Cu2ZnSnSe3Te [Cm, no. 8], +2.4% (001) biaxial strain by PET-MAD-S 1.6 (machine-learned potential) => lowest q = 0 optical phonon frequency ν_opt (minus sign if imaginary) 60.61 cm-1
AuZn2Al [I-4m2, no. 119], in the CuZn2Al lattice by DFT-r2SCAN => ρλ figure of merit for basal-plane transport 8.328 10⁻¹⁶ Ω m², ρλ figure of merit for c-axis transport 9.068 10⁻¹⁶ Ω m²
GaAlP2 [P3m1, no. 156] by DFT-PBEsol => mass density 3.245 g/cm^3, average nearest-neighbour interatomic distance 2.360 Å, unit-cell edge length a 3.847 Å, unit cell dimension c 6.333 Å, average of the 4 shortest interatomic distances from the P site 2.362 Å
AgZn2I5 [P1, no. 1], external pressure of 4.5 GPa by DFT-PBEsol => V/N 28.9 Å^3/atom
Ga7P3N2Sb2 [R3m, no. 160] by DFT-PBEsol (remark: without LO-TO splitting) => maximum zone-center phonon frequency (no LO-TO splitting) 591 cm-1
VAu2 [I4/mmm, no. 139] by PET-OMat-S (machine-learned potential) (remark: not the ground state) => C44 75.50 GPa, Poisson's ratio from the Hill-averaged bulk and shear moduli 0.362
Ba2CrNbSO5 [I4mm] by DFT-HSE06 (remark: not the ground state) => V/N 14.7 Å^3/atom
TaVGe [P4/nmm] by r2SCAN+SOC => E_form -0.43 eV per atom
Sc2PdCu2 [I4/mmm, no. 139] by DFT-PBEsol => unit-cell edge length a 3.287 Å, unit cell dimension c 14.55 Å, mass density 6.833 g/cm^3, average nearest-neighbour interatomic distance 2.669 Å
YIrZn [Cmcm, no. 63] by DFT-r2SCAN => bulk resistivity at room temperature 30.3 μΩ·cm
Ti2Co3Cu [R-3m, no. 166] by DFT-PBEsol => mass density 7.704 g/cm^3, average nearest-neighbour interatomic distance 2.463 Å, unit-cell edge length a 4.704 Å, unit cell dimension c 11.34 Å, average of the 16 shortest interatomic distances from the Ti site 2.774 Å
NiAu4Ag [P4/mmm, no. 123] by SevenNet-l3i5 (machine-learned potential) (remark: without LO-TO splitting) => maximum zone-center phonon frequency (no LO-TO splitting) 159 cm-1
Ga4AlAs4N [P1] by DFT-HSE06 (remark: doubtful: it includes the strain energy of another functional's geometry) => E_form -0.45 eV per atom
Cs4TlI4Cl [I4, no. 79], -1.6% uniaxial strain parallel to [100] by DFT-HSE06 => unit cell dimension c 7.786 Å, mass density 3.933 g/cm^3, average nearest-neighbour interatomic distance 3.443 Å, smallest first-neighbour distance of thallium 3.013 Å, maximum first-shell Tl–neighbour separation r_max 3.013 Å, mean transverse strain ε_trans 0.400 %
BaSrAl2Ga2O8 [P-3, no. 147] by DFT-r2SCAN (remark: without LO-TO splitting) => maximum zone-center phonon frequency (no LO-TO splitting) 908 cm-1
Y6P3Te2S [C2/m, no. 12] by DFT-PBEsol => calculated VBM–CBM gap 0.00 eV
AgAlP2Se5S [P1, no. 1] by evGW0@r2SCAN => calculated direct band gap 2.764 eV
Y2SSe2 [R-3m, no. 166] by r2SCAN+D3(BJ) => V/N 27.1 Å^3/atom
CaGeF6 [Fm-3m, no. 225], external pressure of 4 GPa by SG4 (remark: without LO-TO splitting) => maximum zone-center phonon frequency (no LO-TO splitting) 688 cm-1
CaBi2HfO6 [R3] by QSGW => calculated direct band gap 5.420 eV
InAlS3 [R3m, no. 160], +2.25% (0001) biaxial strain, out-of-plane dimension fixed by M08-SO => calculated direct band gap 4.901 eV
Ba4SeTe3 [Cmmm, no. 65], +1.6% (001) biaxial strain, out-of-plane dimension fixed by DFT-r2SCAN => calculated VBM–CBM gap 2.03 eV
Ga7P2As4Sb [R3m, no. 160] by DFT-r2SCAN => lowest q = 0 optical phonon frequency ν_opt (minus sign if imaginary) 34.05 cm-1, κl,avg (300 K) 23.35 W/mK, κ_lat ⊥ c at 300 K 26.64 W/mK, lattice thermal conductivity κL along c at 300 K 16.77 W/mK, κl,avg (300 K, no isotope scattering) 23.87 W/mK
ZrRhPtAu [Pmmm, no. 47] by DFT-PBEsol => Debye temperature from elastic constants 346.5 K